With PW6B95-D3(BJ)//ωB97X-D3(BJ), we obtain for the gas-phase proton-transfer reaction Ta(NH2)I4 + NH3 → Ta(NH2)2I3 + HI (remark: the same calculation in ωB97M-V missed its lab check on activation energies) a transition-state enthalpy at 298 K (relative to the separated reactants, singlet path, step 2 of 2) of 28.0 kJ/mol.
Calculations on the gas-phase ligand exchange Ir(CH2CHCHCH2)Cp + Al(CH3)3 → Ir(CH2CHCHCH2)(CH3) + Al(CH3)2Cp with ωB97M-V//ωB97X-D3(BJ) (remark: not checked against measurements) yield a transition-state enthalpy at 298 K (relative to the separated reactants, singlet path, step 1 of 2) of 83.2 kJ/mol.